In4Al4P4Sb3As in R3m, +1% biaxial strain in the (0001) plane, other dimensions held / PBE / frequency of the lowest Γ-point optical mode (negative values denote imaginary frequencies): 48.51 cm^-1
InNaO in P4222 / MACE-MPA-0 (machine-learned potential) / frequency of the lowest Γ-point optical mode (negative values denote imaginary frequencies): -237.0 cm^-1
ordered Sn0.1Si0.9 in I-4 / PBEsol / frequency of the lowest Γ-point optical mode (negative values denote imaginary frequencies): 120.1 cm^-1
AlB2 in P6/mmm, under biaxial strain of +1.5% in the (10-10) plane / PET-OMAD-S (machine-learned potential) / frequency of the lowest Γ-point optical mode (negative values denote imaginary frequencies): 260.2 cm^-1
cubic ZrO2 in Fm-3m, at 12 GPa / PET-OMAD-S (machine-learned potential) / frequency of the lowest Γ-point optical mode (negative values denote imaginary frequencies): 286.2 cm^-1
C in Fd-3m, ε = -3% along [001], all other strain components zero / vdW-DF-cx / frequency of the lowest Γ-point optical mode (negative values denote imaginary frequencies): 1342 cm^-1
ordered Sn0.25Si0.75 in P-4m2 / GFN1-xTB (tight binding) / frequency of the lowest Γ-point optical mode (negative values denote imaginary frequencies): 73.05 cm^-1
CPbSnV in Pmm2 / PBE / frequency of the lowest Γ-point optical mode (negative values denote imaginary frequencies): -32.44 cm^-1
AlInO3 in R3c / LDA / frequency of the lowest Γ-point optical mode (negative values denote imaginary frequencies): 149.4 cm^-1
CoMo2NbO10 in P4mm / PET-OMat-S (machine-learned potential) / frequency of the lowest Γ-point optical mode (negative values denote imaginary frequencies): -60.98 cm^-1
Ca2HfZrO6 in P4/mmm / PBE / frequency of the lowest Γ-point optical mode (negative values denote imaginary frequencies): -165.0 cm^-1
zinc-blende OZn, under biaxial strain of -1.5% in the (111) plane / PET-OMat-S (machine-learned potential) / frequency of the lowest Γ-point optical mode (negative values denote imaginary frequencies): 373.3 cm^-1
In2Ni3Pd in P-6m2 / PET-OMat-S (machine-learned potential) / frequency of the lowest Γ-point optical mode (negative values denote imaginary frequencies): 35.44 cm^-1
CoNiSn2 in P4/mmm / PET-OMat-S (machine-learned potential) / frequency of the lowest Γ-point optical mode (negative values denote imaginary frequencies): 54.74 cm^-1
ordered In0.5Ga0.5As in P3m1, at the lattice parameters of InGaP2 / PET-MAD-S 1.6+D3(BJ) (machine-learned potential) / frequency of the lowest Γ-point optical mode (negative values denote imaginary frequencies): 37.95 cm^-1
Li2TlBiCl6 in Fm-3m / PET-OMAD-S (machine-learned potential) / frequency of the lowest Γ-point optical mode (negative values denote imaginary frequencies): -146.5 cm^-1
HfRe2Si2Zr in Pm / SevenNet-0 (machine-learned potential) / frequency of the lowest Γ-point optical mode (negative values denote imaginary frequencies): 58.86 cm^-1
Cr2Tl in I4/mmm, -3% biaxial strain in the (001) plane / PET-MAD-S 1.6 (machine-learned potential) / frequency of the lowest Γ-point optical mode (negative values denote imaginary frequencies): 60.04 cm^-1
BiInO2Se in I4mm / SevenNet-l3i5 (machine-learned potential) / frequency of the lowest Γ-point optical mode (negative values denote imaginary frequencies): -47.93 cm^-1
Co3S4 in Fd-3m, +2.25% biaxial strain in the (001) plane, other dimensions held / PBEsol / frequency of the lowest Γ-point optical mode (negative values denote imaginary frequencies): 101.2 cm^-1
ScBi2TiO6 in R3 / PET-OMat-S (machine-learned potential) / frequency of the lowest Γ-point optical mode (negative values denote imaginary frequencies): 53.36 cm^-1
Pd2SSeTe2 in Pm / PET-MAD-S 1.6 (machine-learned potential) / frequency of the lowest Γ-point optical mode (negative values denote imaginary frequencies): 78.09 cm^-1
InGaAsBi in Pmm2 / PBE (remark: doubtful: differences from other cells or methods may come from unequal k-meshes, smearings or other settings) / frequency of the lowest Γ-point optical mode (negative values denote imaginary frequencies): 30.77 cm^-1
AuC2CsN2 in R-3 / MACE-MPA-0 (machine-learned potential) / frequency of the lowest Γ-point optical mode (negative values denote imaginary frequencies): 19.58 cm^-1